Compound & Case & Functional & Remark & Result \\
\hline
hydroxylated m-HfO$_{2}$(-111) with terminal and bridging OH coverages of 2.3 and 2.3 nm⁻² & Hf atom (in C6H17HfN2; bonded to H and 2 N, and to 2 O of the surface) of the adsorbed product of the step O-Hf(NEtMe)3* → O-HfH(NEtMe)2* + MeN=CHMe (earlier: Hf(NEtMe)4 binds at O-H and loses NEtMe as HNEtMe), areal coverage of 0.76 per square nanometer & r2SCAN ΔSCF on r2SCAN+rVV10 geometries & not checked against measurements; the product may have lower forms; less sure for a transition metal in a compound & Hf 4f7/2 XPS chemical shift vs. Hf bonded to 4 N in TEMAHf vapor 0.42 eV; initial-state part of the Hf 4f7/2 shift (relative to Hf bonded to 4 N in gaseous Hf(NEtMe)4) 1.25 eV; final-state (screening) part of the Hf 4f7/2 shift (relative to Hf bonded to 4 N in gaseous Hf(NEtMe)4) -0.83 eV \\
α-cristobalite SiO2(101) with 4.9 single silanols per nm² & Hf atom (in ClH2HfO2; bonded to 2 O and Cl, and to 2 O of the surface) of the adsorbed product of the step O-HfCl2(OH)* + H2O → O-HfCl(OH)2* + HCl (earlier: HfCl4 binds at O-H and loses Cl as HCl, then H2O replaces the grafted group's Cl with OH, releasing HCl), coverage 0.61 per nm² & HSE06 ΔSCF on r2SCAN+rVV10 geometries & not checked against measurements; the product may have lower forms; less sure for a transition metal in a compound & XPS chemical shift of Hf 4f7/2 vs. Hf bonded to 4 Cl in HfCl$_{4}$(g) -1.14 eV \\
p(2×1)-O/Mo(110) (0.5 ML, threefold hollow) & Hf atom (in Cl3Hf; bonded to 3 Cl, and to 2 O of the surface) of reacted HfCl4 (split into Cl3Hf (on Mo and O) and Cl (on Mo)), areal coverage of 0.89 per square nanometer & PBEsol ΔSCF on r2SCAN+rVV10 geometries & not checked against measurements; other products may be lower; less sure for a transition metal in a compound & Hf 4f7/2 chemical shift from hafnium bonded to 4 Cl in the free HfCl$_{4}$ molecule, vacuum-referenced by adding the adsorbate-free surface's work function -2.57 eV \\
2×1-reconstructed Si(100) slab with both atoms of every dimer singly Cl-terminated & Hf atom (in F4Hf; bonded to 4 F, and to Cl of the surface) of reacted HfF4 (turned into ClF4Hf (with Cl from the slab, on Si)), areal coverage of 0.85 per square nanometer & PBEsol ΔSCF on r2SCAN+rVV10 geometries & not checked against measurements; other products may be lower; less sure, as electrons probably drifted into a level that the hole pulls down; less sure for a transition metal in a compound & XPS chemical shift of Hf 4f7/2 vs. Hf bonded to 4 F in HfF$_{4}$(g) -2.35 eV \\
adsorbate-free Al(111) & Hf atom (in Cl3Hf; bonded to 3 Cl, and to 3 Al of the surface) of the adsorbed product of the step HfCl4 → HfCl3* + Cl*, areal coverage of 0.91 per square nanometer & r2SCAN ΔSCF on r2SCAN+rVV10 geometries & not checked against measurements; the product may have lower forms; less sure for a transition metal in a compound & Hf 4f7/2 chemical shift from hafnium bonded to 4 Cl in the free HfCl$_{4}$ molecule, vacuum-referenced by adding the adsorbate-free surface's work function -4.33 eV; Hf 4f7/2 BE shift due to initial-state effects, relative to Hf with bonds to 4 Cl in HfCl$_{4}$ vapor, with the adsorbate-free surface's WF added -1.27 eV; core-hole screening part of ΔE$_{B}$(Hf 4f7/2) relative to Hf coordinated by 4 Cl in HfCl$_{4}$(g), with the adsorbate-free work function Φ added -3.06 eV \\
hydroxylated (1-102) surface of α-Al$_{2}$O$_{3}$ with OH coverages of 4.1 nm⁻² (terminal) and 4.1 nm⁻² (bridging) & Hf atom (in Cl3Hf; bonded to 3 Cl, and to 3 O of the surface) of the adsorbed product of the step O-H* + HfCl4 → O-HfCl3* + HCl, areal coverage of 0.82 per square nanometer & r2SCAN ΔSCF on r2SCAN+rVV10 geometries & not checked against measurements; the product may have lower forms; less sure for a transition metal in a compound & XPS chemical shift of Hf 4f7/2 vs. Hf bonded to 4 Cl in HfCl$_{4}$(g) -1.72 eV; initial-state contribution to the Hf 4f7/2 core-level shift relative to Hf bonded to 4 Cl in gas-phase HfCl$_{4}$ -0.77 eV; Hf 4f7/2 BE shift due to final-state effects, referenced to Hf with 4 bonded Cl neighbors in HfCl$_{4}$ vapor -0.95 eV \\
GaAs(110) with one OH on each surface Ga atom and one H on each surface As atom & Hf atom (in Cl3Hf; bonded to 3 Cl, and to 2 O of the surface) of the adsorbed product of the step O-H* + HfCl4 → O-HfCl3* + HCl, areal coverage of 0.74 per square nanometer & r2SCAN ΔSCF on r2SCAN+rVV10 geometries & not checked against measurements; the surface is metastable, as it has a lower form; the product may have lower forms; less sure for a transition metal in a compound & XPS chemical shift of Hf 4f7/2 vs. Hf bonded to 4 Cl in HfCl$_{4}$(g) -2.91 eV; initial-state contribution to the Hf 4f7/2 core-level shift relative to Hf bonded to 4 Cl in gas-phase HfCl$_{4}$ -1.61 eV; Hf 4f7/2 BE shift due to final-state effects, referenced to Hf with 4 bonded Cl neighbors in HfCl$_{4}$ vapor -1.30 eV \\
clean (110) surface of RuAl & Hf atom (in Cl3Hf; bonded to 3 Cl, and to 2 Ru and Al of the surface) of reacted HfCl4 (split into Cl3Hf (on Al and Ru) and Cl (on Al and Ru)), areal coverage of 1.00 per square nanometer & r2SCAN ΔSCF on r2SCAN+rVV10 geometries & not checked against measurements; other products may be lower; less sure for a transition metal in a compound & Hf 4f7/2 chemical shift from hafnium bonded to 4 Cl in the free HfCl$_{4}$ molecule, vacuum-referenced by adding the adsorbate-free surface's work function -3.97 eV; Hf 4f7/2 BE shift due to initial-state effects, relative to Hf with bonds to 4 Cl in HfCl$_{4}$ vapor, with the adsorbate-free surface's WF added -1.14 eV; core-hole screening part of ΔE$_{B}$(Hf 4f7/2) relative to Hf coordinated by 4 Cl in HfCl$_{4}$(g), with the adsorbate-free work function Φ added -2.83 eV \\
amorphous Si$_{3}$N$_{4}$ slab terminated by NH$_{2}$ (4.3 nm⁻²) and NH (4.3 nm⁻²) & Hf atom (bonded to 4 F, and to 2 N of the surface) of intact adsorbed HfF4, areal coverage of 0.86 per square nanometer & HSE06 ΔSCF on r2SCAN+rVV10 geometries & not checked against measurements; one small patch, and a learned potential made the glass; the surface is metastable, as it has a lower form; less sure for a transition metal in a compound & XPS chemical shift of Hf 4f7/2 vs. Hf bonded to 4 F in HfF$_{4}$(g) -4.06 eV \\